Calculations on Re2O5(SO4)2 (Pba2) with r²SCAN+rVV10 yield a bulk modulus of 23 GPa.
With r²SCAN+rVV10, we obtain for rhombohedral CrSiS₃ (#148) a bulk modulus of 43 GPa.
Calculations on V-phase Ti₄Ni₄Si₇ with r²SCAN yield a bulk modulus of 184 GPa.
Calculations on monoclinic RbTlO (#12) with r²SCAN+rVV10 yield a bulk modulus of 26 GPa.